First-principles data

DD-PBE0 on HSE06 geometries predicts that a pair made of a nitrogen monovacancy and a hydrogen interstitial in beta-silicon nitride (charge -1, spin 1/2, on the N site with 3 Si at a mean 1.74 Å, about C1 symmetry, nucleus: N with 3 Si at 1.73 to 1.77 Å, 1.77 Å from the atom with the most spin) (remark: this charge is never the stable one) has an isotropic part of the nitrogen-14 hyperfine tensor of 36.2 MHz, a nitrogen-14 anisotropic hyperfine parameter (A∥ − a)/2 of 2.55 MHz, a quadrupolar coupling constant CQ for nitrogen-14 of -2.22 MHz and a ∫(ρ↑ − ρ↓) dV over the atom's Voronoi cell of 0.065 electrons. DFT-HSE06 predicts that a pair made of nitrogen at the oxygen position and nitrogen at the oxygen position in α-alumina (R-3c) (charge +2, spin 1, about C1 symmetry, nucleus: N with 1 N at 1.28 Å and 3 Al at 2.01 to 2.12 Å, part of the defect, 1.28 Å from the atom with the most spin) has an isotropic part of the nitrogen-14 hyperfine tensor of 8.88 MHz, a nitrogen-14 anisotropic hyperfine parameter (A∥ − a)/2 of -11.0 MHz, a quadrupolar coupling constant CQ for nitrogen-14 of -1.59 MHz, a quadrupole asymmetry parameter of 0.78, a ∫(ρ↑ − ρ↓) dV over the atom's Voronoi cell of 0.792 electrons and a s-projected spin magnetization within the atom's PAW sphere of 0.016 electrons. PBEsol on HSE06 geometries predicts that a nitrogen monovacancy in sinoite (disilicon dinitride oxide) (charge -2, spin 1/2, about C1 symmetry, nucleus: N with 3 Si at 1.70 to 1.80 Å, 3.88 Å from the atom with the most spin) has an isotropic part of the nitrogen-14 hyperfine tensor of 27.4 MHz, a nitrogen-14 anisotropic hyperfine parameter (A∥ − a)/2 of 1.44 MHz, a quadrupolar coupling constant CQ for nitrogen-14 of -2.06 MHz and a ∫(ρ↑ − ρ↓) dV over the atom's Voronoi cell of 0.046 electrons. r²SCAN on HSE06 geometries gives Al on N's site in wurtzite AlN (P63mc) (charge -1, spin 1/2, about Cs symmetry, nucleus: N with 4 Al at 1.84 to 1.90 Å, 3.21 Å from the atom with the most spin, mean of 2 alike) (remark: in a test radical the isotropic part was over 25% off the all-electron value) an isotropic part of the nitrogen-14 hyperfine tensor of 3.92 MHz and a nitrogen-14 anisotropic hyperfine parameter (A∥ − a)/2 of 0.71 MHz. DFT-HSE06 gives O on N's site next to interstitial F in wurtzite GaN (P63mc) (charge +1, spin 1/2, about C1 symmetry, nucleus: N with 3 Ga at 1.89 to 1.95 Å, with the most spin) (remark: this charge is never the stable one) an isotropic part of the nitrogen-14 hyperfine tensor of 32.3 MHz, a nitrogen-14 anisotropic hyperfine parameter (A∥ − a)/2 of 39.2 MHz, a quadrupolar coupling constant CQ for nitrogen-14 of 4.12 MHz, a quadrupole asymmetry parameter of 0.03, a ∫(ρ↑ − ρ↓) dV over the atom's Voronoi cell of 0.815 electrons and a s-projected spin magnetization within the atom's PAW sphere of 0.022 electrons. PBEsol on HSE06 geometries predicts that a pair made of arsenic at the silicon position and a nitrogen interstitial in 4H-silicon carbide (4H polytype, charge +1, spin 1/2, on the quasi-cubic site of Si, about C1 symmetry, nucleus: N with 1 C at 1.35 Å and 2 Si at 1.70 to 1.72 Å, part of the defect, 1.35 Å from the atom with the most spin) has an isotropic part of the nitrogen-14 hyperfine tensor of -2.27 MHz, a nitrogen-14 anisotropic hyperfine parameter (A∥ − a)/2 of 5.01 MHz, a quadrupolar coupling constant CQ for nitrogen-14 of -3.13 MHz and a ∫(ρ↑ − ρ↓) dV over the atom's Voronoi cell of 0.085 electrons. DD-PBE0 on HSE06 geometries predicts that a pair made of a gold substitutional and a nitrogen substitutional in silicon-I (charge +1, spin 1/2, about C1 symmetry, nucleus: N with 3 Si at 1.85 to 1.86 Å, part of the defect, 4.39 Å from the atom with the most spin) has an isotropic part of the nitrogen-14 hyperfine tensor of 0.08 MHz, a nitrogen-14 anisotropic hyperfine parameter (A∥ − a)/2 of 0.37 MHz, a quadrupolar coupling constant CQ for nitrogen-14 of -2.90 MHz and a ∫(ρ↑ − ρ↓) dV over the atom's Voronoi cell of 0.007 electrons. DFT-HSE06 gives a pair made of boron at the silicon position and nitrogen at the oxygen position in alpha-quartz silica (P3₂21) (charge +1, spin 1/2, about C1 symmetry, nucleus: N with 1 O at 1.33 Å, 1 B at 1.54 Å and 1 Si at 1.89 Å, part of the defect and with the most spin) an isotropic part of the nitrogen-14 hyperfine tensor of 35.1 MHz, a nitrogen-14 anisotropic hyperfine parameter (A∥ − a)/2 of 37.2 MHz, a quadrupolar coupling constant CQ for nitrogen-14 of 4.83 MHz, a quadrupole asymmetry parameter of 0.62, a ∫(ρ↑ − ρ↓) dV over the atom's Voronoi cell of 0.664 electrons and a s-projected spin magnetization within the atom's PAW sphere of 0.021 electrons.